DFT results

Compound & Symmetry & Case & Method & Maximum first-shell bond length around tellurium [angstrom] & Strain perpendicular to the (001) plane [%] \\
\hline
orthorhombic Hg$_4$SeTe$_2$S & Aem2 & -1.5% (001) biaxial strain & DFT (PBEsol) & 2.811 & 2.172 \\